Computed values

monoclinic CaCuGe3 [C2/m, monoclinic] by r2SCAN => copper 3d occupation number per atom 9.7, centre of gravity of the occupied Cu 3d states with respect to the Fermi energy -3.99 eV, germanium 4s occupation number per atom 1.5, centre of gravity of the occupied Ge 4s states with respect to the Fermi energy -8.83 eV, germanium 4p occupation number per atom 3.0, centre of gravity of the occupied Ge 4p states with respect to the Fermi energy -3.40 eV
orthorhombic Mg14CoNi [Amm2, orthorhombic] by r2SCAN => Ni NQCC (absolute value) 2.87 MHz, highest ν_NQR(Ni) 1.45 MHz
tetragonal Ba3GeO5 [I4/mcm, tetragonal] by r2SCAN => oxygen 2p occupation number per atom 5.2, centroid of the occupied O 2p PDOS (E_VBM = 0) -2.44 eV
ScSnF7 [P21/c] by r2SCAN => fluorine 2p occupation number per atom 5.6, centroid of the occupied F 2p PDOS (E_VBM = 0) -1.57 eV